Computed values

crystal, space group, method, result
Mg2AgAu3, C2/m, DFT (r2SCAN), calculated band gap 0.00 eV
CuPuF5, C2/c, DFT (r2SCAN), saturation magnetization 0.42 T; Fermi-level spin polarization 100 %
Li2BaMnV2O8, P-3, r²SCAN+U, n(Ba 5p) per atom summed over filled states 5.9; centre of gravity of the occupied Ba 5p states with respect to the top of the valence band -11.52 eV; n(Mn 3d) per atom summed over filled states 5.1; centre of gravity of the occupied Mn 3d states with respect to the top of the valence band -2.13 eV; n(V 3d) per atom summed over filled states 3.0; centre of gravity of the occupied V 3d states with respect to the top of the valence band -4.24 eV
Sr3Zn2Sn3, Cmcm, DFT (r2SCAN), plasma frequency 1.14 eV; RMS Fermi velocity 4.09 ×10⁵ m/s; bulk resistivity × electron mean free path 179 ×10⁻¹⁶ Ω m²; minimum unscreened plasma frequency 0.87 eV; maximum plasma frequency 1.51 eV; electrical resistivity times electron mean free path (ρ·λ) for transport along the best axis 118 ×10⁻¹⁶ Ω m²